{"formula": "tetragonal InMg3Ba", "sg": "I4mm", "xc": "r2SCAN", "fraction of incident solar radiation absorbed by a flat surface [%]": 39, "−Re(ε)/Im(ε) at a wavelength of 250 nm": 1.24, "optical reflectance for 250 nm light [%]": 58, "daylight transmittance at a film thickness of 10 nm [%]": 30, "polarization contrast in reflectance at 250 nm [points]": 12, "ratio of the second-largest to the largest principal plasma energy": 0.80}